DFT results

According to r2SCAN+rVV10 with HSE06 band edges, Fm-3m BaF2(110) on P-4m2 Si3Ge(112) [diamond structure (110)] has a VBM of BaF2 relative to Si3Ge of -5.77 eV and a CBM of BaF2 relative to Si3Ge of 2.24 eV. At the r2SCAN+rVV10 level, a bilayer with BiTeI on top of ZrSeS shows an interface binding energy of 11.6 meV Å⁻², an interlayer distance of 3.51 Å and a dipole-induced potential step at the interface of -0.0657 eV.